Simulation summary

According to rev-vdW-DF2, the reaction Ir(EtCp)(chd)* → Ir(chd)* + (EtCp)* on Ir(111) precovered with 5.0 O per nm² (1.61 nm² cell, chd: 1,3-cyclohexadiene) (remark: DFT didn't follow the whole path) has an Ir-C bond length in the transition state (breaking bond) of 2.26 Å, a ν‡ (magnitude of the imaginary frequency, fixed slab) of 53 1/cm, a net charge on the adsorbate at the saddle point (Bader partitioning) of 0.45 e and a ZPE(TS) − ZPE(reactant state) of -0.13 eV.